At the HSE06-D3(BJ)//r2SCAN+rVV10 with a CCSD(T) cluster correction level, the etch step (*O)SiF3 + H2O(g) → *OH + SiF3(OH)(g) (H2O breaking the last Si-O back bond; once the site has reacted with 2 HF) on α-quartz SiO2(10-10) with 7.6 vicinal silanols per 100 Å² (1.31 nm² cell) (remark: r2SCAN+rVV10 missed its lab check on barriers) shows an activation energy E_a with respect to the adsorbed reactant state of 1.48 eV, a TS energy relative to isolated reactants of 0.81 eV and a ΔE‡_rev (adsorbed products → TS) of 1.39 eV.